transition-state theory on r2SCAN+rVV10 gives the reaction O-H* + InMe3 → O-InMe2* + CH4 (first ligand exchange) on α-quartz SiO2(10-10) with 7.6 vicinal silanols per nm² (1.31 nm² supercell) (remark: this method missed its lab check on barriers) a log10 of the surface reaction rate constant in s⁻¹, starting from the adsorbed state, at 400 °C of 10.2.
transition-state theory on HSE06-D3(BJ)//r2SCAN+rVV10 with a ωB97M-V cluster correction predicts that the reaction H* + H* → H2(g) (recombinative desorption) at facing atoms of two dimer rows (Ge-H and Ge-H) on Ge(001) surface with a 2×1 surface unit cell and H termination (2.56 nm² supercell) (remark: r2SCAN+rVV10 missed its lab check on barriers) has a log k (base 10, s⁻¹), 300 °C of -9.5, a log k (base 10, s⁻¹), 400 °C of -6.1 and a log k (base 10, s⁻¹), 500 °C of -3.5.
transition-state theory on r2SCAN+rVV10 predicts that the reaction CH3* + H* → CH4(g) (recombinative desorption) at the two atoms of one dimer (Si-CH3 and Si-H) on 3C-SiC(001)-2×1 with the rest of the surface covered by H (1.52 nm² supercell) (remark: this method missed its lab check on barriers; a higher saddle may lie on the way; other bonds change too) has a log k (base 10, s⁻¹), 1100 °C of 1.2, a log k (base 10, s⁻¹), 1350 °C of 3.2 and a log k (base 10, s⁻¹), 1600 °C of 4.7.
transition-state theory on r2SCAN+rVV10 gives the reaction CH2* → CH* + H* (decomposition of an adsorbed fragment; the group's H moves to a surface Si atom that is two bonds from its site) bridging the two atoms of one dimer (Si and Si) on otherwise uncovered Si0.5Ge0.5(001)-2×1, commensurate with the silicon lattice at −2.0% strain (2.36 nm² supercell) (remark: this method missed its lab check on barriers; one random arrangement of the alloy) a log k (base 10, s⁻¹), 400 °C of -1.2, a log k (base 10, s⁻¹), 600 °C of 2.1, a log k (base 10, s⁻¹), 800 °C of 4.2 and a log k (base 10, s⁻¹), 1000 °C of 5.7.
transition-state theory on rev-vdW-DF2//r2SCAN+rVV10 predicts that the reaction O-Al(iBu)2* + H2O → O-Al(iBu)(OH)* + isobutane (co-reactant's ligand exchange; following O-H* + Al(iBu)3 → O-Al(iBu)2* + isobutane; the grafted Al is bonded to one O and one OH of the surface) on hydroxylated α-Al2O3(0001), with 15.3 bridging OH per nm² (cell area 1.37 nm²) (remark: r2SCAN+rVV10 missed its lab check on barriers) has a base-10 logarithm of the forward reaction rate constant (s⁻¹) from the adsorbed complex at 300 °C of 5.7 and a base-10 logarithm of the forward reaction rate constant (s⁻¹) from the adsorbed complex at 400 °C of 6.6.
transition-state theory on HSE06-D3(BJ)//r2SCAN+rVV10 with a CCSD(T) cluster correction gives the etch step (*N)2(*NH)Si(SH) + HF(g) + H2O(g) → (*N)2(*NH)SiF + H2O(g) + H2S(g) (HF replacing SH, with H2O as the proton's relay) on (0001) surface of β-Si3N4 terminated by NH2 (6.0 nm⁻²) and NH (6.0 nm⁻²) (cell area 1.50 nm²) (remark: r2SCAN+rVV10 missed its lab check on barriers; a barrierless path may exist; a higher saddle may lie on the way) a log10 k (k in s⁻¹, reaction from the adsorbed state, 25 °C) of -23.9, a log10 k (k in s⁻¹, reaction from the adsorbed state, 250 °C) of -8.0 and a log10 k (k in s⁻¹, reaction from the adsorbed state, 600 °C) of 0.5.
transition-state theory on RPBE//r2SCAN+rVV10 predicts that the etch step (*NH)2(*O)SiF + HCl(g) → (*NH)(*O)SiClF + *NH2 (HCl breaking the Si-N back bond) on amorphous Si2N2O with NH2, OH and NH surface densities of 1.7, 3.4 and 3.4 nm⁻², respectively (at the Si initially coordinated to one F (1.59 Å), one O (1.64 Å) and two N (1.69, 1.71 Å), cleavage of its 1.71 Å bond, 1.18 nm² surface cell) (remark: r2SCAN+rVV10 missed its lab check on barriers; a higher saddle may lie on the way; a proton is already shared or passed in the adsorbed state; its edge-sharing tetrahedra may be unusually reactive; one patch of a glass that a learned potential made; one site of one small amorphous model; the saddle covers only a later part of the step; the surface is metastable, as it has a lower form) has a log10 k (k in s⁻¹, reaction from the adsorbed state, 25 °C) of -5.7, a log10 k (k in s⁻¹, reaction from the adsorbed state, 250 °C) of 2.1 and a log10 k (k in s⁻¹, reaction from the adsorbed state, 600 °C) of 6.3.
transition-state theory on HSE06-D3(BJ)//r2SCAN+rVV10 predicts that the reaction H2O(g) → OH* + H* (dissociative adsorption) at facing atoms of two dimer rows (bare Si and bare Si) on bare Si(001)-2×1 (cell area 2.36 nm²) (remark: r2SCAN+rVV10 missed its lab check on barriers; a state with two lone dangling bonds may have a lower, spin-polarized form) has a base-10 logarithm of the forward reaction rate constant (s⁻¹) from the adsorbed complex at 800 °C of 9.1 and a base-10 logarithm of the forward reaction rate constant (s⁻¹) from the adsorbed complex at 1000 °C of 9.7.
transition-state theory on rev-vdW-DF2//r2SCAN+rVV10 predicts that the reaction SiH2(g) + Cl* → SiH2Cl* (insertion in a surface bond) at a surface Sn atom next to Ge on Ge(001) surface with a 2×1 surface unit cell and Cl termination (2.56 nm² supercell) (remark: not checked against measurements; a lower path may exist) has a log10 of the surface reaction rate constant in s⁻¹, starting from the adsorbed state, at 300 °C of 10.2, a log10 of the surface reaction rate constant in s⁻¹, starting from the adsorbed state, at 400 °C of 10.5 and a log10 of the surface reaction rate constant in s⁻¹, starting from the adsorbed state, at 500 °C of 10.7.
transition-state theory on rev-vdW-DF2//r2SCAN+rVV10 predicts that the reaction AlMe2* → AlMe* + Me* (further dissociation; following AlMe3 → AlMe2* + Me*; the grafted Al is bonded to three Co of the surface) on bare Co(0001) facet (0.84 nm² supercell) (remark: not checked against measurements) has a log10 k (s⁻¹) for barrier crossing from the initial state of the path, 100 °C of 11.0, a log10 k (s⁻¹) for barrier crossing from the initial state of the path, 200 °C of 11.2, a log10 k (s⁻¹) for barrier crossing from the initial state of the path, 300 °C of 11.3 and a log10 k (s⁻¹) for barrier crossing from the initial state of the path, 400 °C of 11.4.
transition-state theory on rev-vdW-DF2//r2SCAN+rVV10 predicts that the reaction NH3 → NH2* + H* (dissociative adsorption) on bare Ti(0001) facet (1.19 nm² supercell) (remark: r2SCAN+rVV10 missed its lab check on barriers; its electronic state is in doubt; r2SCAN+rVV10's magnetism here may be an artefact) has a log10 of the surface reaction rate constant in s⁻¹, starting from the adsorbed state, at 100 °C of 8.3, a log10 of the surface reaction rate constant in s⁻¹, starting from the adsorbed state, at 200 °C of 9.1, a log10 of the surface reaction rate constant in s⁻¹, starting from the adsorbed state, at 300 °C of 9.6 and a log10 of the surface reaction rate constant in s⁻¹, starting from the adsorbed state, at 400 °C of 10.0.
transition-state theory on HSE06-D3(BJ)//r2SCAN+rVV10 predicts that the reaction CH3* + H* → CH2* + H2(g) (elimination from an adsorbed fragment; the group's H leaves with the other site's H) at two neighbouring top atoms (In-CH3 and In-H) on H-terminated InN(0001) apart from the reaction site (H adatoms at 0.75 per surface atom, 1.30 nm² cell) (remark: not checked against measurements) has a log k (base 10, s⁻¹), 400 °C of -5.1, a log k (base 10, s⁻¹), 550 °C of -2.1 and a log k (base 10, s⁻¹), 700 °C of 0.0.
transition-state theory on rev-vdW-DF2//r2SCAN+rVV10 gives the ligand transfer O* + TaF5 → O-TaF4* + F*, which hands F to a top Hf atom (originally bonded to 6 O) on clean (-111) facet of m-HfO2 (1.31 nm² supercell) (remark: not checked against measurements; a higher saddle may lie on the way) a log10 of the surface reaction rate constant in s⁻¹ at 150 °C, from the adsorbed state of 3.4, a log10 of the surface reaction rate constant in s⁻¹ at 250 °C, from the adsorbed state of 5.0 and a log10 of the surface reaction rate constant in s⁻¹ at 350 °C, from the adsorbed state of 6.1.
transition-state theory on r2SCAN+rVV10 predicts that the reaction N2H4 → NHNH2* + H* (dissociative adsorption) on bare Re(0001) (1.05 nm² cell) (remark: this method missed its lab check on barriers) has a log10 of the surface reaction rate constant in s⁻¹, starting from the adsorbed state, at 100 °C of 4.5, a log10 of the surface reaction rate constant in s⁻¹, starting from the adsorbed state, at 200 °C of 6.3, a log10 of the surface reaction rate constant in s⁻¹, starting from the adsorbed state, at 300 °C of 7.6 and a log10 of the surface reaction rate constant in s⁻¹, starting from the adsorbed state, at 400 °C of 8.4.
transition-state theory on r2SCAN+rVV10 predicts that the reaction O-H* + Sn(iPr)(NMe2)3 → O-Sn(iPr)(NMe2)2* + HNMe2 (first ligand exchange) on hydroxylated β-Ga2O3(010), with 5.8 terminal OH and 5.8 bridging OH per nm² (1.37 nm² cell) (remark: this method missed its lab check on barriers; a lower path may exist) has a log10 of the surface reaction rate constant in s⁻¹, starting from the adsorbed state, at 100 °C of 11.7, a log10 of the surface reaction rate constant in s⁻¹, starting from the adsorbed state, at 200 °C of 12.0 and a log10 of the surface reaction rate constant in s⁻¹, starting from the adsorbed state, at 300 °C of 12.1.
transition-state theory on RPBE//r2SCAN+rVV10 predicts that the reaction CH3* + H* → CH4(g) (recombinative desorption) at two bonded surface atoms (In-CH3 and P-H) on otherwise clean InP(110) surface (1.47 nm² supercell) (remark: r2SCAN+rVV10 missed its lab check on barriers; a higher saddle may lie on the way) has a log k (base 10, s⁻¹), 400 °C of 0.5, a log k (base 10, s⁻¹), 550 °C of 2.8 and a log k (base 10, s⁻¹), 700 °C of 4.4.
transition-state theory on rev-vdW-DF2//r2SCAN+rVV10 gives the reaction AsH2C(CH3)3(g) + CH3* → AsHC(CH3)3* + CH4(g) (exchange with a surface group; the molecule's H atom bonds to the surface group's C atom, and the rest of the molecule stays on the surface) at a surface Ga atom on otherwise clean GaSb(110) surface (H on an adjacent Sb, 1.58 nm² surface cell) (remark: not checked against measurements) a log10 of the surface reaction rate constant in s⁻¹, starting from the adsorbed state, at 400 °C of 3.9, a log10 of the surface reaction rate constant in s⁻¹, starting from the adsorbed state, at 550 °C of 5.5 and a log10 of the surface reaction rate constant in s⁻¹, starting from the adsorbed state, at 700 °C of 6.6.
transition-state theory on r2SCAN+rVV10 gives the reaction N-H* + Si2Cl6 → N-Si(SiCl3)Cl2* + HCl (first ligand exchange; SiCl3 = trichlorosilyl) on TiN(111), with a full layer of NH in the places of the next N (0.93 nm² supercell) (remark: this method missed its lab check on barriers; a lower path may exist) a log10 of the surface reaction rate constant in s⁻¹, starting from the adsorbed state, at 300 °C of 0.1 and a log10 of the surface reaction rate constant in s⁻¹, starting from the adsorbed state, at 400 °C of 1.8.
transition-state theory on r2SCAN+rVV10 gives the reaction Et* → CH2=CH2* + H* (ligand's decomposition on a metal; following C2H6 → Et* + H) on bare W(110) (1.13 nm² cell) a log k (base 10, s⁻¹), 100 °C of 10.9, a log k (base 10, s⁻¹), 200 °C of 11.3, a log k (base 10, s⁻¹), 300 °C of 11.6 and a log k (base 10, s⁻¹), 400 °C of 11.8.
transition-state theory on rev-vdW-DF2//r2SCAN+rVV10 gives the reaction TiCl4 → TiCl3* + Cl* (dissociative adsorption) on m-ZrO2(-111) surface, adsorbate-free (cell area 1.33 nm²) (remark: r2SCAN+rVV10 missed its lab check on barriers) a base-10 logarithm of the forward reaction rate constant (s⁻¹) from the adsorbed complex at 100 °C of 7.5, a base-10 logarithm of the forward reaction rate constant (s⁻¹) from the adsorbed complex at 200 °C of 8.5, a base-10 logarithm of the forward reaction rate constant (s⁻¹) from the adsorbed complex at 300 °C of 9.2 and a base-10 logarithm of the forward reaction rate constant (s⁻¹) from the adsorbed complex at 400 °C of 9.6.
transition-state theory on r2SCAN+rVV10 predicts that the ligand transfer F* + Hhfac → hfac* + HF, which hands hfac to a top Ga atom (originally bonded to 3 N and 3 F) on GaN(0001) with F:Ga(top) = 3:4 (1.40 nm² supercell) (remark: this method missed its lab check on barriers; a higher saddle may lie on the way; other bonds change too; the polar slab has an unscreened field; the products lie above the transition state) has a log10 of the surface reaction rate constant in s⁻¹ at 150 °C, from the adsorbed state of 7.2, a log10 of the surface reaction rate constant in s⁻¹ at 250 °C, from the adsorbed state of 8.2 and a log10 of the surface reaction rate constant in s⁻¹ at 350 °C, from the adsorbed state of 8.9.
transition-state theory on HSE06-D3(BJ)//r2SCAN+rVV10 gives the reaction AsH2C(CH3)3(g) + Cl* → AsHC(CH3)3* + HCl(g) (exchange with a surface group; the molecule's H atom bonds to the surface group's Cl atom, and the rest of the molecule stays on the surface) at a surface Ga atom on GaP(001) in its 2×4 mixed-dimer structure, otherwise bare (H on an adjacent P atom, 2.36 nm² surface cell) (remark: not checked against measurements; the barrier may be largely the molecule's release from another site; the products lie above the transition state) a base-10 logarithm of the forward reaction rate constant (s⁻¹) from the adsorbed complex at 400 °C of 4.3, a base-10 logarithm of the forward reaction rate constant (s⁻¹) from the adsorbed complex at 550 °C of 5.8 and a base-10 logarithm of the forward reaction rate constant (s⁻¹) from the adsorbed complex at 700 °C of 6.9.
transition-state theory on rev-vdW-DF2//r2SCAN+rVV10 predicts that the reaction Bi (second layer) + Ge (top layer) → Bi (top layer) + Ge (second layer) (direct exchange between the top two layers; the two bonded atoms swap places directly, with no adatom or vacancy to help) on clean Ge(001)-(2×1) surface (2.56 nm² supercell) (remark: not checked against measurements; its electronic state is in doubt; may be too high, as neighbouring dimers tilt alike at a saddle) has a log k (base 10, s⁻¹), 300 °C of 8.0, a log k (base 10, s⁻¹), 400 °C of 8.7 and a log k (base 10, s⁻¹), 500 °C of 9.3.
transition-state theory on rev-vdW-DF2//r2SCAN+rVV10 predicts that the etch step *OH + *OH → *O + H2O(g) (H2O forming from OH and a neighbouring OH; once the site has reacted with 2 HBr) on bare rutile SnO2(110) (1.29 nm² cell) (remark: not checked against measurements; sensitive to the slab's thickness; the initial surface may have a lower form; the products lie above the transition state) has a log10 of the first-order rate constant (s⁻¹) for crossing the reaction barrier at 25 °C of -21.0, a log10 of the first-order rate constant (s⁻¹) for crossing the reaction barrier at 250 °C of -6.2 and a log10 of the first-order rate constant (s⁻¹) for crossing the reaction barrier at 600 °C of 1.7.